- CH3O adsorbed on Rh(111) precovered with 2.5 Me-amd per nm², 1.57 nm² cell, Me-amd: N,N'-dimethylacetamidinate: RPBE//rev-vdW-DF2 (remark: the same calculation in rev-vdW-DF2 missed its lab check on clean surfaces; the clean surface's cell may differ in width) adsorption energy difference from the bare surface (positive if weaker) 0.33 eV
- Mo(N(CH3)2)4 adsorbed on Mo(110) precovered with 14.3 Al per nm², 1.75 nm² cell: r2SCAN+rVV10//rev-vdW-DF2 (remark: the same calculation in rev-vdW-DF2 missed its lab check on clean surfaces; an adsorbed state may be short-lived; it binds differently on the clean surface) adsorption energy difference from the bare surface (positive if weaker) 3.31 eV